HSE06 predicts that Nb on Hf's site next to interstitial N in monoclinic HfO2 (P21/c) (charge +1, spin 1/2, about C1 symmetry, nucleus: O with 4 Hf at 2.13 to 2.29 Å, 2.79 Å from the atom with the most spin) (remark: this charge is never the stable one) has an isotropic ¹⁷O hyperfine coupling a of -5.60 MHz, an axial ¹⁷O hyperfine coupling b (A∥ = a + 2b) of -2.17 MHz, a quadrupole coupling eQVzz/h of ¹⁷O of -0.81 MHz, a field-gradient asymmetry η of 0.55, a net spin on the atom (in its Voronoi cell) of 0.012 electrons and a net s spin on the atom (in its PAW sphere) of 0.001 electrons.

HSE06 gives C on Si's site next to Zr on Si's site in α-quartz SiO2 (P3221) (charge +1, spin 1/2, about C1 symmetry, nucleus: O with 1 C at 1.30 Å and 1 Si at 1.69 Å, 2.74 Å from the atom with the most spin) an isotropic ¹⁷O hyperfine coupling a of -9.24 MHz, an axial ¹⁷O hyperfine coupling b (A∥ = a + 2b) of -2.29 MHz, a quadrupole coupling eQVzz/h of ¹⁷O of -8.88 MHz, a field-gradient asymmetry η of 0.80, a net spin on the atom (in its Voronoi cell) of 0.013 electrons and a net s spin on the atom (in its PAW sphere) of 0.001 electrons.

r2SCAN on HSE06 geometries predicts that a substitutional Al impurity at the Zr site adjacent to a substitutional Ta impurity at the Zr site in monoclinic zirconium dioxide (charge +1, spin 1/2, about C1 symmetry, nucleus: O with 3 Zr at 2.04 to 2.18 Å, 2.98 Å from the atom with the most spin) (remark: a lower, rearranged state exists; in a test radical the isotropic part was over 25% off the all-electron value) has an isotropic ¹⁷O hyperfine coupling a of -4.26 MHz and an axial ¹⁷O hyperfine coupling b (A∥ = a + 2b) of -4.45 MHz.

PBEsol on HSE06 geometries predicts that a substitutional C impurity at the Al site adjacent to a substitutional Zn impurity at the Al site in alpha-aluminum oxide (#167) (charge +2, spin 1, about C1 symmetry, nucleus: O with 4 Al at 1.88 to 2.05 Å, 4.48 Å from the atom with the most spin) has an isotropic ¹⁷O hyperfine coupling a of -8.71 MHz, an axial ¹⁷O hyperfine coupling b (A∥ = a + 2b) of -16.3 MHz and a net spin on the atom (in its Voronoi cell) of 0.202 electrons.

HSE06 predicts that a substitutional F impurity at the O site adjacent to a substitutional Y impurity at the Hf site in ordered Hf0.5Zr0.5O2 (#7) (polar orthorhombic phase, Hf and Zr in alternate (001) planes, charge -1, spin 1/2, on the O site with 1 Hf and 2 Zr at a mean 2.11 Å, about C1 symmetry, nucleus: O with 2 Zr at 2.03 to 2.22 Å, 1 Hf at 2.11 Å and 1 Y at 3.00 Å, 2.22 Å from the atom with the most spin) (remark: this charge is never the stable one) has an isotropic ¹⁷O hyperfine coupling a of -4.24 MHz, an axial ¹⁷O hyperfine coupling b (A∥ = a + 2b) of -4.33 MHz, a quadrupole coupling eQVzz/h of ¹⁷O of 1.52 MHz, a field-gradient asymmetry η of 0.54, a net spin on the atom (in its Voronoi cell) of 0.058 electrons and a net p spin on the atom (in its PAW sphere) of 0.014 electrons.